DFT results

At the r2SCAN+rVV10 level, a surface Cu atom (bonded to 9 Cu, and to Br of the adsorbate; level with the adsorbate-free surface's top heavy atom; one of 5 alike) beside reacted SiBr4 (split into Br3Si (on Cu) and Br (on Cu)) on clean (111) surface of copper (coverage 1.14 per nm²) (remark: other products may be lower) shows a lower end of the Cu–Cu bond-length range of 2.49 Å, a maximum Cu–Cu bond length of 2.58 Å and a length of the Cu-Br bond to the adsorbed species of 2.52 Å.